{"compound": "SiCl2I adsorbed on Co/Si-terminated CoSi2(110)", "method": "r2SCAN+rVV10//rev-vdW-DF2", "remark": "the same calculation in rev-vdW-DF2 missed its lab check; some starts fell apart, so it may be short-lived", "formation energy (against HCl(g), SiH4(g), HI(g) and H2(g)) [eV]": -4.08}
{"compound": "bare 4H-SiC(11-20)", "system": "C atom (in CH3O; bonded to 3 H and O) of reacted MeOH (split into CH3O (on Si) and H (on C)), coverage 0.93 per nm²", "method": "r2SCAN on r2SCAN+rVV10 geometries", "remark": "other products may be lower", "Bader charge of C (ground state) [e]": 0.46, "Bader charge of C (with the core hole, counting its charge) [e]": -0.56, "adsorbate's gain of Bader electrons with the core hole (which overstates the charge transfer)": 0.16}
{"compound": "rutile SnO2", "space_group": "P42/mnm", "system": "Fe on Sn's site, charge -1, 5 unpaired electrons, no free-carrier scattering, 1e20 defects/cm³", "method": "HSE06 (partly with r2SCAN force constants) + T-matrix and Boltzmann transport", "remark": "the same calculation in r2SCAN missed its lab check on dopants that give free carriers; leaves out scattering by the defect's spin or reorientation", "mean phonon-defect scattering rate from the mass change alone (1.5 THz) [ns⁻¹]": 0.21, "mean phonon-defect scattering rate from the mass change alone (2 THz) [ns⁻¹]": 0.71, "mean phonon-defect scattering rate from the mass change alone (3 THz) [ns⁻¹]": 4.4, "mean phonon-defect scattering rate from the mass change alone (4 THz) [ns⁻¹]": 21, "mean phonon-defect scattering rate from the mass change alone (6 THz) [ns⁻¹]": 42, "mean phonon-defect scattering rate from the mass change alone (8 THz) [ns⁻¹]": 31}
{"compound": "m-ZrO₂ (1̄11) slab in vacuum (P21/c, 6 cation layers)", "system": "2 H₂O adsorbed per face, 2 Al for Zr and 1 O vacancy per 44 Å² cell, dopants in the middle layers", "method": "r2SCAN+rVV10", "remark": "not checked against measurements; sensitive to the arrangement of H", "magnitude of the change on doping in the vacuum-level step [eV]": 0.01}
{"compound": "regular Hf-O bond near the interface of HfO₂-covered Si(001)", "system": "1.7 Å into the amorphous HfO2 from interface 1, the upper (001) face of Si against HfO2, total charge 0, reaction: among the atoms of Hf-O + HF, a step that breaks Si-O, O-Hf, O-H and Hf-F and forms Si-F, O-H and O-Hf", "method": "HISS", "remark": "one path at one site in one model; not checked against measurements", "reaction energy (final less initial state) [eV]": 1.53}
{"compound": "a-In–Ga–Zn–O with cation ratio In:Ga:Zn = 5:1:6", "system": "O vacancy (charge +2)", "method": "r2SCAN", "remark": "not checked against measurements; a learned potential made the glass; without the cell's charged background, about 0.2 eV higher per unit of positive charge; with the core hole its sign may differ; some sites aren't minima in HSE06; some sites include a lasting rearrangement of the glass", "initial-state O 1s binding-energy shift (averaged over the O within 4 Å of the defect, relative to the same atoms without it, mean over 28 sites) [eV]": 0.17, "initial-state O 1s binding-energy shift (averaged over the O within 4 Å of the defect, relative to the same atoms without it, lowest of 28 sites) [eV]": -0.19, "initial-state O 1s binding-energy shift (averaged over the O within 4 Å of the defect, relative to the same atoms without it, highest of 28 sites) [eV]": 0.40}
{"compound": "amorphous InGaZnO₄", "system": "Ga atom (bonded to 5 O; 3.03 Å from the defect) at interstitial H (charge +1; as a hydroxyl; nearest metals Ga at 2.6 Å, In at 2.7 Å, In at 2.7 Å, Ga at 3.0 Å and Zn at 3.4 Å)", "method": "HSE06 on r2SCAN geometries", "remark": "such values missed their lab check; a learned potential made the glass; includes a lasting rearrangement of the glass; the sign means little, as η is near 1", "quadrupole coupling C_Q of ⁷¹Ga [MHz]": 14.5}
{"compound": "HZO", "space_group": "Pc", "system": "Al on the Zr site complexed with Ti on the Hf site (Al_Zr–Ti_Hf), alloy with ordered site occupancies, energetically preferred defect structure taken separately for each charge", "method": "DD-r2SCAN", "remark": "not checked against measurements", "relaxation volume (charge -1, Fermi level at the valence band top) [Å³]": -5.0, "relaxation volume (charge -1, Fermi level at the conduction band bottom) [Å³]": -7.2, "slope of the formation energy with tensile biaxial strain in the (001) plane (charge -1, Fermi level at the valence band top) [meV/%]": 106, "slope of the formation energy with tensile strain under uniaxial stress along [100] (charge -1, Fermi level at the valence band top) [meV/%]": -22}